Computed values

When the reaction BuPO3H2 → C4H10O3P* + H* (by C-H scission; BuPO3H2 = butylphosphonic acid) on clean (001) surface of C54-type TiSi2 (cell footprint 1.57 nm², gas pressure set to 10 Pa) is calculated with transition-state theory on rev-vdW-DF2//r2SCAN+rVV10 (remark: this method missed its lab check on sticking probabilities; other bonds change too; the slab has a lower form; with estimated vibrations), the common logarithm of the forward reaction rate coefficient (per second, from the adsorbed state) at 250 °C is 1.8.

When Li_Cu at the (111) intrinsic stacking fault in Cu (copper) (space group Fm-3m) is calculated with r²SCAN, the net atomic charge of Li from Bader analysis, site nearest the fault plane is 0.84 e, the shortest interatomic distance from Li at the site adjacent to the fault plane (closest site) is 2.538 angstrom, the Bader charge of Li far from the fault is 0.84 e, the Li nearest-neighbour distance far from the fault plane is 2.539 angstrom and the defect relaxation volume away from the fault, in the bulk-like region is 0.4 Å3.